Formula & System & Theory & Remark & Excess specific resistance relative to the clean boundary [fΩ m²] & Resistance–area product (RA) [fΩ m²] & ⟨R⟩, average electron reflection probability [%] & Landauer conductance per unit area [×10¹⁵ S/m²] \\
\hline
Ag at the (11-22)[1-100] symmetric tilt grain boundary in hcp Ru & substituting for Ru, 4.23 solute atoms per nm² & PBEsol + Landauer transport & the same calculation in r2SCAN missed its lab check on pure metals' clean boundaries; may not be converged & 0.217 & 0.611 & 50.5 & 0.8271 \\
Mg at the [11̄0]-tilt Σ11 (113) symmetric grain boundary in fcc Rh & substituting for Rh, 2.78 solute atoms per nm² & PBEsol + Landauer transport & the same calculation in r2SCAN missed its lab check on pure metals' clean boundaries; may not be converged & 0.2 & 0.402 & 48.5 & 1.207 \\
Ru substituting for Al at the Σ3 (112)[1-10] symmetric tilt grain boundary in L12 Al3Sc & 0.61 solute atoms per nm² & PBEsol + Landauer transport & the same calculation in r2SCAN missed its lab check on pure metals' clean boundaries; may not be converged & 0.21 & 1.95 & 52.4 & 0.2688 \\
Cu at the Σ9 (114)[1-10] symmetric tilt grain boundary in bcc W & substituting for W, 1.17 solute atoms per nm² & PBEsol + Landauer transport & the same calculation in r2SCAN missed its lab check on pure metals' clean boundaries; the functionals differ widely on the added resistance; may not be converged & 0.040 & 1.26 & 54.6 & 0.4329 \\
F-decorated Σ3(111)/[11̄0] coherent twin GB in fcc-Ir & substituting for Ir, 5.21 solute atoms per nm² & PBEsol + Landauer transport & the same calculation in r2SCAN missed its lab check on pure metals' clean boundaries; may not be converged & 0.611 & 0.707 & 57.5 & 0.8133 \\
Mg-decorated Σ3(111)/[11̄0] coherent twin GB in fcc-Al & substituting for Al, 1.21 solute atoms per nm² & LAK + Landauer transport & the same calculation in r2SCAN missed its lab check on pure metals' clean boundaries; the solute hardly binds there; the solute's site lies off the boundary plane; may not be converged & 0.007 & 0.142 & 16.3 & 1.148 \\
Al substituting for Ni at the (111) twin boundary in MnP-type NiSi & 0.88 solute atoms per nm² & LAK + Landauer transport & the same calculation in r2SCAN missed its lab check on pure metals' clean boundaries; may not be converged & -0.080 & 1.55 & 48.5 & 0.3128 \\
Mn substituting for Al at the Σ5 (210)[001] symmetric tilt grain boundary in CsCl-type RuAl & 2.51 solute atoms per nm² & PBEsol + Landauer transport & the same calculation in r2SCAN missed its lab check on pure metals' clean boundaries; what a magnetic solute adds depends strongly on the functional; may not be converged & 0.19 & 1.89 & 71.7 & 0.3794 \\
Zn substituting for Al at the Σ3 (111)[1-10] symmetric tilt grain boundary in CsCl-type NiAl & 7.04 solute atoms per nm² & LAK + Landauer transport & the same calculation in r2SCAN missed its lab check on pure metals' clean boundaries; the solute hardly binds there; the solute's site lies off the boundary plane; may not be converged & 0.2 & 0.918 & 49.7 & 0.5415 \\
Mo substituting for Ti at the (113) twin boundary in C54 TiSi2 & 2.79 solute atoms per nm², with a the shortest axis and c the longest & r2SCAN + Landauer transport & this method missed its lab check on pure metals' clean boundaries; the solute hardly binds there; the solute's site lies off the boundary plane; may not be converged & 0.38 & 2.06 & 55.2 & 0.2687 \\
nickel at the Σ13 (320) symmetric tilt boundary about the [001] axis in fcc copper & substituting for Cu, 1.45 solute atoms per nm² & PBEsol + Landauer transport & the same calculation in r2SCAN missed its lab check on pure metals' clean boundaries; the solute hardly binds there; the solute's site lies off the boundary plane; may not be converged & 0.022 & 0.138 & 13.9 & 1.004 \\
Sn at the Σ11(113)[11̄0] STGB in bcc Mo & substituting for Mo, 1.01 solute atoms per nm² & LAK + Landauer transport & the same calculation in r2SCAN missed its lab check on pure metals' clean boundaries; may not be converged; the boundary changed form in its last relaxation & 0.005 & 0.915 & 51.8 & 0.5662 \\
Co_Si at the Σ9 (221)[11̄0] STGB in fluorite-type CoSi₂ & 0.79 solute atoms per nm² & PBEsol + Landauer transport & the same calculation in r2SCAN missed its lab check on pure metals' clean boundaries; a lower, rearranged form isn't counted; what a magnetic solute adds depends strongly on the functional; the functionals differ on the solute's moment; may not be converged; its magnetic state is unsure & 0.9 & 2.79 & 69.6 & 0.2493 \\
Ru substituting for Al at the Σ5 (310)[001] symmetric tilt grain boundary in θ-CuAl2 & 2.2 solute atoms per nm² & LAK + Landauer transport & the same calculation in r2SCAN missed its lab check on pure metals' clean boundaries; may include another fault beside the boundary; may not be converged & 0.357 & 0.881 & 44.5 & 0.5044 \\